1. 2H-LiTaS2 (P63/mmc), ion: Li, by: vacancy, directions: 1: r2SCAN (on a learned potential's structures, which DFT didn't relax again where its forces were small, with any size correction from that potential's own relaxations) activation energy for lithium vacancy hopping 0.70 eV
2. NaLiTa₂O₆ (Immm), ion: Li, by: vacancy, directions: 1: r2SCAN (on a learned potential's structures, which DFT didn't relax again where its forces were small, with any size correction from that potential's own relaxations) activation energy for lithium vacancy hopping 0.65 eV